[r2SCAN+rVV10] clean Ru(0001), methoxo(methyl)bis(methylcyclopentadienyl)hafnium adsorbed on a full inhibitor layer of bis(dimethylamino)dimethylsilane (bound by SiMe2(NMe2)2 → SiC6H17N2* + ½ H2; 1.9 per nm²), less one molecule per cell,, slab cell with a surface area of 1.57 nm² (remark: not checked against measurements): adsorption energy for molecular (undissociated) adsorption, negative if favourable = -1.43 eV
[r2SCAN+rVV10] amorphous HfO2 with 6.7 OH per nm², dichlorobis(cyclopentadienyl)hafnium adsorbed on a full inhibitor layer of butanethiol (bound by BuSH + OH* → C4H9S* + H2O; 3.3 per nm²), less one molecule per cell,, 1.19 nm² cell (remark: not checked against measurements; one patch of a glass that a learned potential made): adsorption energy for molecular (undissociated) adsorption, negative if favourable = -0.83 eV
[HSE06-D3(BJ)//r2SCAN+rVV10] amorphous Si3N4 with 4.3 NH2 and 4.3 NH per nm², trichloro(propyl)silane adsorbed, 1.16 nm² cell (remark: not checked against measurements; one patch of a glass that a learned potential made; the slab has a lower form): adsorption energy for molecular (undissociated) adsorption, negative if favourable = -0.84 eV
[rev-vdW-DF2//r2SCAN+rVV10] a-SiO2 with a surface OH coverage of 4.1 per nm², HfCl4 adsorbed on a full inhibitor layer of pivalic acid (bound by tBuCOOH + OH* → C5H9O2* + H2O; 2.8 per nm²), less one molecule per cell,, slab cell with a surface area of 1.45 nm² (remark: not checked against measurements; one patch of a glass that a learned potential made; the slab has a lower form): adsorption energy for molecular (undissociated) adsorption, negative if favourable = -0.96 eV
[rev-vdW-DF2//r2SCAN+rVV10] a-Al2O3 with a surface OH coverage of 7.2 per nm², MoOCl4 adsorbed on a full inhibitor layer of acetylacetone (enol) (bound by Hacac + OH* → C5H7O2* + H2O; 3.6 per nm²), less one molecule per cell,, slab cell with a surface area of 1.11 nm² (remark: not checked against measurements; a better pose may have been missed; one patch of a glass that a learned potential made; the slab has a lower form): adsorption energy for molecular (undissociated) adsorption, negative if favourable = -0.66 eV
[optB88-vdW//r2SCAN+rVV10] clean W(110), Mo(CO)6 adsorbed on a full inhibitor layer of butyltrihydroxysilane (bound by Si(nBu)(OH)3 → SiC4H11O3* + ½ H2; 5.4 per nm²), slab cell with a surface area of 1.48 nm² (remark: not checked against measurements): adsorption energy for molecular (undissociated) adsorption, negative if favourable = -0.57 eV
[r2SCAN+rVV10] O-terminated TiN(111) with 1 ML O on the sites of the next N layer and H on 1/3 of the O atoms, (cyclopentadienyl)tris(dimethylamido)hafnium adsorbed, slab cell with a surface area of 0.93 nm² (remark: not checked against measurements; crowded by its periodic images): adsorption energy for molecular (undissociated) adsorption, negative if favourable = -1.51 eV